Computed values

According to r²SCAN, tetragonal Zn8Pd4Y (I4/mmm) has a free-carrier plasma frequency of 5.48 eV, a r.m.s. Fermi speed of 6.55 ×10⁵ m/s, a bulk resistivity × electron mean free path of 11.5 ×10⁻¹⁶ Ω m², an ω_p,min of 4.12 eV, a largest intraband plasma frequency of 6.04 eV and a product of bulk resistivity and mean free path (ρ_0λ) along the optimal axis of 9.76 ×10⁻¹⁶ Ω m².
According to r²SCAN+U, EuNpO4 (R-3m) has a free-carrier plasma frequency of 0.55 eV, a r.m.s. Fermi speed of 0.81 ×10⁵ m/s, a bulk resistivity × electron mean free path of 171 ×10⁻¹⁶ Ω m², an ω_p,min of 0.26 eV, a largest intraband plasma frequency of 0.65 eV and a product of bulk resistivity and mean free path (ρ_0λ) along the optimal axis of 127 ×10⁻¹⁶ Ω m².
At the r²SCAN level, tetragonal SnGaRh2 (P4/mmm) shows a free-carrier plasma frequency of 4.59 eV, a r.m.s. Fermi speed of 6.01 ×10⁵ m/s, a bulk resistivity × electron mean free path of 15.8 ×10⁻¹⁶ Ω m², an ω_p,min of 3.80 eV, a largest intraband plasma frequency of 5.85 eV and a product of bulk resistivity and mean free path (ρ_0λ) along the optimal axis of 10.2 ×10⁻¹⁶ Ω m².
At the r²SCAN+rVV10 level, monoclinic NbTiS4 (C2/m) shows a free-carrier plasma frequency of 3.42 eV, a r.m.s. Fermi speed of 4.74 ×10⁵ m/s, a bulk resistivity × electron mean free path of 20.4 ×10⁻¹⁶ Ω m², an ω_p,min of 1.36 eV, a largest intraband plasma frequency of 4.33 eV and a product of bulk resistivity and mean free path (ρ_0λ) along the optimal axis of 13.1 ×10⁻¹⁶ Ω m².
At the r²SCAN level, cubic AlFeNb6 (Pm-3) shows a free-carrier plasma frequency of 2.97 eV, a r.m.s. Fermi speed of 2.73 ×10⁵ m/s and a bulk resistivity × electron mean free path of 16.8 ×10⁻¹⁶ Ω m².
At the r²SCAN level, monoclinic Sn3GaIr2Ca2 (Cm) shows a free-carrier plasma frequency of 4.29 eV, a r.m.s. Fermi speed of 6.15 ×10⁵ m/s, a bulk resistivity × electron mean free path of 17.3 ×10⁻¹⁶ Ω m², an ω_p,min of 3.50 eV, a largest intraband plasma frequency of 5.15 eV and a product of bulk resistivity and mean free path (ρ_0λ) along the optimal axis of 12.4 ×10⁻¹⁶ Ω m².
At the r²SCAN level, tetragonal Ga2AgLa3 (P4/mmm) shows a free-carrier plasma frequency of 3.34 eV, a r.m.s. Fermi speed of 4.02 ×10⁵ m/s, a bulk resistivity × electron mean free path of 21.5 ×10⁻¹⁶ Ω m², an ω_p,min of 3.00 eV, a largest intraband plasma frequency of 3.50 eV and a product of bulk resistivity and mean free path (ρ_0λ) along the optimal axis of 18.7 ×10⁻¹⁶ Ω m².
According to r²SCAN+rVV10, Ba2CuAuP2 (P-6m2) has a free-carrier plasma frequency of 1.72 eV, a r.m.s. Fermi speed of 4.65 ×10⁵ m/s, a bulk resistivity × electron mean free path of 81.2 ×10⁻¹⁶ Ω m², an ω_p,min of 0.97 eV, a largest intraband plasma frequency of 1.99 eV and a product of bulk resistivity and mean free path (ρ_0λ) along the optimal axis of 63.6 ×10⁻¹⁶ Ω m².
According to r²SCAN, monoclinic NiCo (C2/m) has a free-carrier plasma frequency of 6.91 eV, a r.m.s. Fermi speed of 5.03 ×10⁵ m/s, a bulk resistivity × electron mean free path of 6.83 ×10⁻¹⁶ Ω m², an ω_p,min of 6.61 eV, a largest intraband plasma frequency of 7.45 eV and a product of bulk resistivity and mean free path (ρ_0λ) along the optimal axis of 5.71 ×10⁻¹⁶ Ω m².
According to r²SCAN, orthorhombic ZnY4Si3 (Pmm2) has a free-carrier plasma frequency of 2.62 eV, a r.m.s. Fermi speed of 3.53 ×10⁵ m/s, a bulk resistivity × electron mean free path of 27.1 ×10⁻¹⁶ Ω m², an ω_p,min of 1.69 eV, a largest intraband plasma frequency of 3.75 eV and a product of bulk resistivity and mean free path (ρ_0λ) along the optimal axis of 13.5 ×10⁻¹⁶ Ω m².
According to r²SCAN, Hf3NiAl3Si2 (P-62m) has a free-carrier plasma frequency of 2.95 eV, a r.m.s. Fermi speed of 3.32 ×10⁵ m/s, a bulk resistivity × electron mean free path of 21.5 ×10⁻¹⁶ Ω m², an ω_p,min of 2.15 eV, a largest intraband plasma frequency of 3.28 eV and a product of bulk resistivity and mean free path (ρ_0λ) along the optimal axis of 17.9 ×10⁻¹⁶ Ω m².
According to r²SCAN, tetragonal Ru2ScSi2 (I4/mmm) has a free-carrier plasma frequency of 4.60 eV, a r.m.s. Fermi speed of 5.22 ×10⁵ m/s, a bulk resistivity × electron mean free path of 12.7 ×10⁻¹⁶ Ω m², an ω_p,min of 4.26 eV, a largest intraband plasma frequency of 5.21 eV and a product of bulk resistivity and mean free path (ρ_0λ) along the optimal axis of 9.73 ×10⁻¹⁶ Ω m².
According to r²SCAN, tetragonal ZnPd2Ta (P4/mmm) has a free-carrier plasma frequency of 5.92 eV, a r.m.s. Fermi speed of 6.61 ×10⁵ m/s, a bulk resistivity × electron mean free path of 9.84 ×10⁻¹⁶ Ω m², an ω_p,min of 5.76 eV, a largest intraband plasma frequency of 6.00 eV and a product of bulk resistivity and mean free path (ρ_0λ) along the optimal axis of 9.24 ×10⁻¹⁶ Ω m².
According to r²SCAN, tetragonal GaMn4Ta3 (P4/mmm) has a free-carrier plasma frequency of 3.66 eV, a r.m.s. Fermi speed of 4.83 ×10⁵ m/s, a bulk resistivity × electron mean free path of 18.8 ×10⁻¹⁶ Ω m², an ω_p,min of 1.37 eV, a largest intraband plasma frequency of 4.38 eV and a product of bulk resistivity and mean free path (ρ_0λ) along the optimal axis of 13.3 ×10⁻¹⁶ Ω m².
According to r²SCAN, BaNiSn3 (I4mm) has a free-carrier plasma frequency of 4.02 eV, a r.m.s. Fermi speed of 6.44 ×10⁵ m/s, a bulk resistivity × electron mean free path of 20.9 ×10⁻¹⁶ Ω m², an ω_p,min of 3.55 eV, a largest intraband plasma frequency of 4.24 eV and a product of bulk resistivity and mean free path (ρ_0λ) along the optimal axis of 19.4 ×10⁻¹⁶ Ω m².
At the r²SCAN level, tetragonal Rh5Mg4Y (P4/mmm) shows a free-carrier plasma frequency of 5.73 eV, a r.m.s. Fermi speed of 6.74 ×10⁵ m/s, a bulk resistivity × electron mean free path of 10.6 ×10⁻¹⁶ Ω m², an ω_p,min of 4.66 eV, a largest intraband plasma frequency of 6.19 eV and a product of bulk resistivity and mean free path (ρ_0λ) along the optimal axis of 9.01 ×10⁻¹⁶ Ω m².
At the r²SCAN level, LaCuZn (C2/m) shows a free-carrier plasma frequency of 3.51 eV, a r.m.s. Fermi speed of 4.32 ×10⁵ m/s, a bulk resistivity × electron mean free path of 18.8 ×10⁻¹⁶ Ω m², an ω_p,min of 3.07 eV, a largest intraband plasma frequency of 4.10 eV and a product of bulk resistivity and mean free path (ρ_0λ) along the optimal axis of 14.9 ×10⁻¹⁶ Ω m².
At the r²SCAN level, monoclinic Ga3Pd2La2 (C2/m) shows a free-carrier plasma frequency of 3.79 eV, a r.m.s. Fermi speed of 4.96 ×10⁵ m/s, a bulk resistivity × electron mean free path of 18.1 ×10⁻¹⁶ Ω m², an ω_p,min of 3.38 eV, a largest intraband plasma frequency of 4.29 eV and a product of bulk resistivity and mean free path (ρ_0λ) along the optimal axis of 13.8 ×10⁻¹⁶ Ω m².
According to r²SCAN, orthorhombic Ti2MnCaN4 (Cmcm) has a free-carrier plasma frequency of 1.94 eV, a r.m.s. Fermi speed of 2.08 ×10⁵ m/s, a bulk resistivity × electron mean free path of 29.8 ×10⁻¹⁶ Ω m², an ω_p,min of 1.22 eV, a largest intraband plasma frequency of 2.83 eV and a product of bulk resistivity and mean free path (ρ_0λ) along the optimal axis of 15.6 ×10⁻¹⁶ Ω m².
At the r²SCAN+U+rVV10 level, triclinic MnTl2RbI6 (P1) shows a free-carrier plasma frequency of 0.27 eV, a r.m.s. Fermi speed of 1.02 ×10⁵ m/s, a bulk resistivity × electron mean free path of 729 ×10⁻¹⁶ Ω m², an ω_p,min of 0.20 eV, a largest intraband plasma frequency of 0.33 eV and a product of bulk resistivity and mean free path (ρ_0λ) along the optimal axis of 544 ×10⁻¹⁶ Ω m².
At the r²SCAN level, tetragonal Hg3MgLi2 (P4/mmm) shows a free-carrier plasma frequency of 7.97 eV, a r.m.s. Fermi speed of 12.5 ×10⁵ m/s, a bulk resistivity × electron mean free path of 10.0 ×10⁻¹⁶ Ω m², an ω_p,min of 7.59 eV, a largest intraband plasma frequency of 8.15 eV and a product of bulk resistivity and mean free path (ρ_0λ) along the optimal axis of 9.59 ×10⁻¹⁶ Ω m².
According to r²SCAN, orthorhombic Pt3Fe (Cmmm) has a free-carrier plasma frequency of 6.34 eV, a r.m.s. Fermi speed of 5.75 ×10⁵ m/s, a bulk resistivity × electron mean free path of 8.09 ×10⁻¹⁶ Ω m², an ω_p,min of 5.74 eV, a largest intraband plasma frequency of 7.36 eV and a product of bulk resistivity and mean free path (ρ_0λ) along the optimal axis of 5.68 ×10⁻¹⁶ Ω m².
According to r²SCAN, monoclinic Zr2YCa3N6 (C2/m) has a free-carrier plasma frequency of 2.42 eV, a r.m.s. Fermi speed of 2.47 ×10⁵ m/s, a bulk resistivity × electron mean free path of 23.0 ×10⁻¹⁶ Ω m², an ω_p,min of 2.31 eV, a largest intraband plasma frequency of 2.51 eV and a product of bulk resistivity and mean free path (ρ_0λ) along the optimal axis of 21.7 ×10⁻¹⁶ Ω m².
According to r²SCAN, orthorhombic U2CoC2H (Immm) has a free-carrier plasma frequency of 2.81 eV, a r.m.s. Fermi speed of 2.16 ×10⁵ m/s, a bulk resistivity × electron mean free path of 17.8 ×10⁻¹⁶ Ω m², an ω_p,min of 1.47 eV, a largest intraband plasma frequency of 3.69 eV and a product of bulk resistivity and mean free path (ρ_0λ) along the optimal axis of 11.3 ×10⁻¹⁶ Ω m².
According to r²SCAN, SrRuSn2 (P21/m) has a free-carrier plasma frequency of 2.97 eV, a r.m.s. Fermi speed of 4.20 ×10⁵ m/s, a bulk resistivity × electron mean free path of 24.6 ×10⁻¹⁶ Ω m², an ω_p,min of 2.55 eV, a largest intraband plasma frequency of 3.32 eV and a product of bulk resistivity and mean free path (ρ_0λ) along the optimal axis of 19.2 ×10⁻¹⁶ Ω m².
According to r²SCAN, orthorhombic Y2B4C (Immm) has a free-carrier plasma frequency of 4.43 eV, a r.m.s. Fermi speed of 6.30 ×10⁵ m/s, a bulk resistivity × electron mean free path of 17.2 ×10⁻¹⁶ Ω m², an ω_p,min of 3.75 eV, a largest intraband plasma frequency of 4.96 eV and a product of bulk resistivity and mean free path (ρ_0λ) along the optimal axis of 13.6 ×10⁻¹⁶ Ω m².
According to r²SCAN, orthorhombic Zn6Pd5Mn (Immm) has a free-carrier plasma frequency of 5.71 eV, a r.m.s. Fermi speed of 8.23 ×10⁵ m/s, a bulk resistivity × electron mean free path of 13.7 ×10⁻¹⁶ Ω m², an ω_p,min of 4.53 eV, a largest intraband plasma frequency of 6.96 eV and a product of bulk resistivity and mean free path (ρ_0λ) along the optimal axis of 10.1 ×10⁻¹⁶ Ω m².
According to r²SCAN, orthorhombic In4PdIrBa2 (Amm2) has a free-carrier plasma frequency of 3.47 eV, a r.m.s. Fermi speed of 5.18 ×10⁵ m/s, a bulk resistivity × electron mean free path of 22.2 ×10⁻¹⁶ Ω m², an ω_p,min of 3.24 eV, a largest intraband plasma frequency of 3.76 eV and a product of bulk resistivity and mean free path (ρ_0λ) along the optimal axis of 19.5 ×10⁻¹⁶ Ω m².
At the r²SCAN level, monoclinic Sn2PtMg2 (C2/m) shows a free-carrier plasma frequency of 4.45 eV, a r.m.s. Fermi speed of 6.86 ×10⁵ m/s, a bulk resistivity × electron mean free path of 18.7 ×10⁻¹⁶ Ω m², an ω_p,min of 3.44 eV, a largest intraband plasma frequency of 5.23 eV and a product of bulk resistivity and mean free path (ρ_0λ) along the optimal axis of 14.8 ×10⁻¹⁶ Ω m².
At the r²SCAN level, monoclinic Cu8TeS4 (Cm) shows a free-carrier plasma frequency of 2.19 eV, a r.m.s. Fermi speed of 2.85 ×10⁵ m/s, a bulk resistivity × electron mean free path of 31.4 ×10⁻¹⁶ Ω m², an ω_p,min of 0.67 eV, a largest intraband plasma frequency of 3.50 eV and a product of bulk resistivity and mean free path (ρ_0λ) along the optimal axis of 12.6 ×10⁻¹⁶ Ω m².
According to r²SCAN, orthorhombic Au2Ru2Ce3Si4 (Immm) has a free-carrier plasma frequency of 1.90 eV, a r.m.s. Fermi speed of 2.29 ×10⁵ m/s, a bulk resistivity × electron mean free path of 33.9 ×10⁻¹⁶ Ω m², an ω_p,min of 1.64 eV, a largest intraband plasma frequency of 2.15 eV and a product of bulk resistivity and mean free path (ρ_0λ) along the optimal axis of 26.5 ×10⁻¹⁶ Ω m².
According to r²SCAN, orthorhombic Ir2V3Ti3 (Pmm2) has a free-carrier plasma frequency of 3.09 eV, a r.m.s. Fermi speed of 2.80 ×10⁵ m/s, a bulk resistivity × electron mean free path of 15.8 ×10⁻¹⁶ Ω m², an ω_p,min of 2.77 eV, a largest intraband plasma frequency of 3.49 eV and a product of bulk resistivity and mean free path (ρ_0λ) along the optimal axis of 12.9 ×10⁻¹⁶ Ω m².